Calculated properties

With ωB97M-V/SMD//B3LYP-D4, we obtain for the intermediate in the aqueous cleavage of the Ti-O bond of Ti(OH)3-OTi(OH)3 (a cluster model of TiO2) by NH2OH (by its O) (3 further explicit waters, etchant at 1 mol/L, a path on which the metal first binds the new group; at this point: with the bond whole and a new group other than water on the metal) a Ti(central)–O(leaving) Wiberg index of 1.07, an intrinsic atomic orbital (IAO) charge on the Ti center of 1.48 e and a leaving O atom charge (IAO) of -0.76 e. With ωB97M-V/SMD//B3LYP-D4, we obtain for the third transition state in the aqueous cleavage of the Ti-O bond of TiF3-OSi(OH)3 (a cluster model of a silicate of Ti) by H2O2 (keeping its O-O bond) (3 further explicit waters, etchant at 1 mol/L, a path on which the metal first binds the new group; at this point: H transfer) a Ti(central)–O(leaving) Wiberg index of 0.40, an intrinsic atomic orbital (IAO) charge on the Ti center of 1.62 e and a leaving O atom charge (IAO) of -0.93 e. Calculations on the first intermediate in the aqueous cleavage of the Ti-O bond of TiF3-OSi(OH)3 (a cluster model of a silicate of Ti) by HF (3 further explicit waters, etchant at 1 mol/L, a path on which the metal first binds the new group; at this point: with the bond whole and a new group other than water on the metal) with ωB97M-V/SMD//B3LYP-D4 yield a Ti(central)–O(leaving) Wiberg index of 0.94, an intrinsic atomic orbital (IAO) charge on the Ti center of 1.62 e and a leaving O atom charge (IAO) of -0.86 e. With ωB97M-V/SMD//B3LYP-D4, we obtain for the acid-hydrolysis transition state for the Ti-O bond of Ti(OH)3-OTi(OH)3 (TiO2 cluster) with H3O⁺ in water (2 further explicit waters, etchant at 1 mol/L, hydrolysis; at this point: Ti-O breaks) a Ti(central)–O(leaving) Wiberg index of 0.04, an intrinsic atomic orbital (IAO) charge on the Ti center of 1.55 e and a leaving O atom charge (IAO) of -0.75 e. Calculations on the reaction intermediate for cleavage of the Ti–O bond in Ti(OH)3-OTi(OH)3 (TiO2 cluster model) by HF in aqueous solution (4 further explicit waters, etchant at 1 mol/L, a path on which the metal first binds the new group; at this point: with the bond whole and a new group other than water on the metal) with ωB97M-V/SMD//B3LYP-D4 yield a Ti(central)–O(leaving) Wiberg index of 1.24, an intrinsic atomic orbital (IAO) charge on the Ti center of 1.49 e, a leaving O atom charge (IAO) of -0.71 e and a Wiberg index of the Ti–F bond just formed of 0.63.